Computed values

When FeNbAs [F-43m, No. 216] is calculated with r²SCAN shifted to the HSE06 gap, the refractive index at long wavelengths is 4.22, the electronic permittivity is 17.8, the refractive index at 589 nm is 5.04, the onset of direct absorption at 1 per μm is 2.30 eV, the computed onset above band gap is 0.95 eV and the onset of direct absorption at 10 per μm is 2.80 eV. When Pt3RhMn [Cmcm, No. 63] is calculated with r2SCAN meta-GGA, the electrons per atom (filled shells, Mn 3d) is 5.5, the band centre from the Fermi level (filled shells, Mn 3d) is -2.88 eV, the electrons per atom (filled shells, Rh 4d) is 8.3, the band centre from the Fermi level (filled shells, Rh 4d) is -2.62 eV, the electrons per atom (filled shells, Pt 5d) is 9.0 and the band centre from the Fermi level (filled shells, Pt 5d) is -3.54 eV. When SnAgLi2 [F-43m, No. 216] is calculated with r2SCAN meta-GGA, the reflectance (450 nm) is 28 %, the reflectance (550 nm) is 11 %, the reflectance (633 nm) is 80 % and the reflectance (650 nm) is 83 %. When NiRbBr3 [P63/mmc, No. 194] is calculated with r²SCAN+U+rVV10, the electron mass (in the ab plane) is 4.5 m_e and the electron mass (along c) is 21 m_e. We ran r²SCAN+rVV10 on SnAs4Se7 [P-3m1, No. 164] and found that its elastic constant (C11) is 107 GPa, its elastic constant (C12) is 31.1 GPa, its elastic constant (C13) is 22.4 GPa, its elastic constant (C33) is 43.1 GPa, its elastic constant (C44) is 22.7 GPa and its elastic constant (C14) is 10.3 GPa. We ran r²SCAN+rVV10 on NbBaRbS4 [P21/m, No. 11] and found that its elastic constant (C44) is 7.4 GPa, its elastic constant (C55) is 12.5 GPa, its elastic constant (C66) is 5.5 GPa, its elastic constant (C15) is -10.7 GPa, its elastic constant (C25) is -0.9 GPa and its elastic constant (C35) is 0.5 GPa. We ran r2SCAN meta-GGA on PtMgBa [Pnma, No. 62] and found that its colour CIELAB (L*) is 76, its colour CIELAB (a*) is 2, its colour CIELAB (b*) is 17 and its colour CIELAB (C*) is 17. When AlAuSe2 [C2, No. 5] is calculated with r²SCAN+rVV10, the volume is 24.2 Å³ per atom. We ran r²SCAN+rVV10 on Cs2SiP2 [Ibam, No. 72] and found that its gap slope with pressure is -15.2 meV/GPa, its computed gap slope with log volume is 0.33 eV, its computed least direct gap slope with log volume is 1.91 eV and its hydrostatic bulk modulus is 21.8 GPa. When CeLiOSe [P4/nmm, No. 129] is calculated with r²SCAN shifted to the HSE06 gap, the refractive index at long wavelengths is 2.10, the electronic permittivity is 4.42, the refractive index at 589 nm is 2.16, the birefringence at long wavelengths is 0.059, the birefringence at 589 nm is 0.061 and the Abbe number is 25. When C2H8CaO6P2 [C2/c] is calculated with r²SCAN+rVV10, the elastic constant (C44) is 27.8 GPa, the elastic constant (C55) is 12.5 GPa, the elastic constant (C66) is 8.2 GPa, the elastic constant (C15) is -3.8 GPa, the elastic constant (C25) is -5.8 GPa and the elastic constant (C35) is -5.9 GPa. We ran r²SCAN+rVV10 on Pu2ScTl3Te6 [C2/m, No. 12] and found that its sizes of spin moments (with spin-orbit coupling, Pu) is 4.78 μB. When TlF [Pbcm, No. 57] is calculated with HSE06 hybrid DFT, the computed band gap is 3.58 eV. We ran r2SCAN meta-GGA on Pd5Ba2Si4 [Fmmm, No. 69] and found that its states at the Fermi level per eV per atom of its element (Ba 5d) is 0.46, its states at the Fermi level per eV per atom of its element (Pd 4d) is 0.24 and its states at the Fermi level per eV per atom of its element (Si 3p) is 0.48. We ran r2SCAN meta-GGA on Ru6MgSi5 [Immm, No. 71] and found that its plasma frequency is 5.60 eV, its rms Fermi velocity is 8.72 ×10⁵ m/s, its resistivity times mean free path is 14.4 ×10⁻¹⁶ Ω m², its lowest plasma frequency is 5.10 eV, its highest plasma frequency is 5.87 eV and its resistivity times mean free path along best axis is 13.3 ×10⁻¹⁶ Ω m². When Pt6Ge2Si [P-62m, No. 189] is calculated with r2SCAN meta-GGA, the electrons per atom (filled shells, Pt 5d) is 9.0, the band centre from the Fermi level (filled shells, Pt 5d) is -3.64 eV, the electrons per atom (filled shells, Ge 4s) is 1.4, the band centre from the Fermi level (filled shells, Ge 4s) is -9.94 eV, the electrons per atom (filled shells, Ge 4p) is 2.8 and the band centre from the Fermi level (filled shells, Ge 4p) is -4.90 eV. We ran r2SCAN meta-GGA on AuPt2Ba3 [Cmmm, No. 65] (remark: metallic, and in good metals electrons carry most of the heat) and found that its bulk over shear modulus is 2.55, its longitudinal sound speed is 2.71 km/s, its transverse sound speed is 1.38 km/s, its mean sound speed is 1.54 km/s, its Debye temperature is 149 K and its minimum lattice thermal conductivity is 0.32 W/(m K). When C8H4O4Sn [C2, No. 5] is calculated with r²SCAN+rVV10 shifted to the HSE06 gap, the refractive index at 589 nm (along b) is 1.87, the refractive index at 589 nm (at 12° from c) is 1.91 and the refractive index at 589 nm (at 17° from a) is 2.12. We ran r2SCAN meta-GGA on Ca2ZnAl2 [Immm] and found that its plasma frequency is 4.27 eV, its rms Fermi velocity is 6.06 ×10⁵ m/s, its resistivity times mean free path is 17.4 ×10⁻¹⁶ Ω m², its lowest plasma frequency is 2.84 eV, its highest plasma frequency is 4.96 eV and its resistivity times mean free path along best axis is 13.2 ×10⁻¹⁶ Ω m². We ran r²SCAN+rVV10 on C3H5KN2O5 [Pnnm, No. 58] and found that its electron mass (along c) is 5.0 m_e, its electron mass (along a) is 5.3 m_e and its electron mass (along b) is 27 m_e. We ran r²SCAN + SOC on Li3KB4O8 [R-3, No. 148] and found that its valence spin splitting is 0.00 meV, its valence spin splitting coefficient α is 0.00 eV Å, its conduction spin splitting is 0.00 meV and its conduction spin splitting coefficient α is 0.00 eV Å. We ran r2SCAN meta-GGA on Pb5As3O9Cl [P63/m] and found that its mean Bader basin volume (Pb) is 23.5 Å³, its mean Bader basin volume (As) is 18.3 Å³, its mean Bader basin volume (O) is 14.6 Å³ and its mean Bader basin volume (Cl) is 27.0 Å³. When Pu2TcIn [P4/mmm] is calculated with r2SCAN meta-GGA, the resistivity times mean free path along worst axis is 65.2 ×10⁻¹⁶ Ω m². We ran r2SCAN meta-GGA on GaFe4Nb [F-43m, No. 216] and found that its states at the Fermi level is 0.44 per eV per atom. We ran r2SCAN meta-GGA on Sn2La6C [Fm-3m, No. 225] and found that its mean Bader charge (La) is 0.98 e, its mean Bader charge (Sn) is -1.95 e and its mean Bader charge (C) is -1.94 e. We ran r2SCAN meta-GGA on Cu2K3HP4O14 [P-1, No. 2] and found that its elastic constant (C11) is 187 GPa, its elastic constant (C12) is 33.3 GPa, its elastic constant (C13) is 29.3 GPa, its elastic constant (C22) is 67.1 GPa, its elastic constant (C23) is 20.2 GPa and its elastic constant (C33) is 48.1 GPa. When Sn3Mg2 [Imma, No. 74] is calculated with r2SCAN meta-GGA, the interband ε2 (0.5 eV) is 119, the interband ε2 (0.75 eV) is 69, the interband ε2 (1 eV) is 37, the interband ε2 (1.25 eV) is 18, the interband ε2 (1.5 eV) is 11 and the interband ε2 (2 eV) is 5.0. We ran r2SCAN meta-GGA on CdRh2Sr2 [Immm, No. 71] and found that its absorption of a small sphere in water (400 to 700 nm) is 18 μm²/μm³ and its absorption of a small sphere in water (700 to 1350 nm) is 6.7 μm²/μm³. We ran r²SCAN+rVV10 on N2S3Cl2 [P21, No. 4] and found that its mean Bader basin volume (N) is 16.2 Å³, its mean Bader basin volume (S) is 17.4 Å³ and its mean Bader basin volume (Cl) is 29.9 Å³. We ran r2SCAN meta-GGA on Au6AgMg5 [Immm, No. 71] and found that its states at Fermi level with spin-orbit coupling is 0.27 per eV per atom. We ran HSE06 hybrid DFT on Cs2Te2 [Pbam, No. 55] and found that its computed least direct gap is 1.92 eV, its computed band gap with spin-orbit coupling is 1.74 eV and its computed least direct gap with spin-orbit coupling is 1.82 eV. We ran r2SCAN meta-GGA on Al3ZnNb12 [Pmmm, No. 47] and found that its volume is 17.3 Å³ per atom.